First-principles data

Q: What does r2SCAN give for Ba2PtAgZn (P2_1/m)?
A: The unscreened free-carrier plasma energy ħω_p is 2.64 eV, the minimum Drude plasma frequency over polarization directions is 1.93 eV, the lowest volume plasmon energy E_p is 8.36 eV, the Q_LSP (−ε′/ε″) at 633 nm is 0.22, the fraction of incident sunlight absorbed by an opaque specimen is 47 % and the luminous transmittance of a 10 nm thick film is 40 %.